First-principles data

Formula; Space group; System; Method; Remark; Result
FePtNi2; P4/mmm; Pd substituting for Ni, 1 in 16; PET-OMat-S (machine-learned potential); -; substitution energy E_sub 0.20 eV
PRhSe; P213; -; HSE06+BSE; -; median energy of optical excitations 3.637 eV
CuGeTi; I4/mmm; (100) surface plane, film 10.8 angstroms in thickness; LDA; -; surface energy γ 2.44 J/m²
Ag2CsHfRbSe4; P2; neutral Hf-on-Ag antisite (site 2 of 2), 36-site supercell, all Δμ = 0 relative to the elemental phases; HSE06; doubtful: it includes the strain energy of another functional's geometry; formation energy 0.91 eV